DFT results

* Y4AlS3 (yttrium aluminum sulfide) (I4/mmm), keeping the Y4InS3 lattice: PET-OMat-S (machine-learned potential) c44 28.72 GPa, Voigt-Reuss-Hill Poisson ratio ν_VRH 0.232, polycrystalline longitudinal sound velocity 5.210 km s⁻¹, vt (polycrystal) 3.076 km s⁻¹, θD^el 354.1 K